Calculated properties

crystal, space group, system, method, result
In5AlP2As4, P1, "Ga_In (site 1 of 5), substituted fraction x = 1/15", r²SCAN, unit-cell edge length a 4.199 Å; unit-cell edge length b 8.399 Å; unit cell dimension c 9.395 Å; average distance from the impurity site to the 4 nearest atoms 2.448 Å; volume change per atom -1.259 %
ZrTi5C6, C2/m, "(010)-oriented surface, d_slab = 4.6 Å", HSE06, work function Φ 4.2 eV
SrMnRhGe2, I-4m2, "(100)-oriented surface, d_slab = 4.1 Å", PBEsol, magnetic moment 0.7 μB per atom
TaTi3Mo5, Cm, -, r²SCAN, DOS within ~0.4 eV of EF 1.049 states/eV per atom; mixing energy relative to Ti4Mo5 and Ta4Mo5 in the Fmmm structure 2.644 meV/atom
neptunium diantimonide (NpSb2), Cmce, "(110)-oriented surface, d_slab = 4.3 Å", SevenNet-l3i5 (machine-learned potential), γ_surf 0.5 J/m²
Ta2Pt, I4/mcm, "(101) surface, 12.0 Å film", PBEsol, work function Φ 4.6 eV
Sc4In2AlN7, Cm, "Vac_N^× (site 7 of 7), 42 atoms per supercell", r²SCAN, mean outward NN displacement Δr around the defect 0.055 Å; maximum atomic displacement in the host lattice 0.249 Å
Lu6IrTe2, P-62m, -, optPBE-vdW, DOS within ~0.4 eV of EF 0.882 states/eV per atom